| Crystal | Space group | Theory | DOS within ~0.2 eV of EF [states/eV per atom] | Mean carrier speed at the Fermi energy [10⁵ m/s] |
|---|---|---|---|---|
| IrOTe | P3m1 | PBEsol | 1.006 | 2.461 |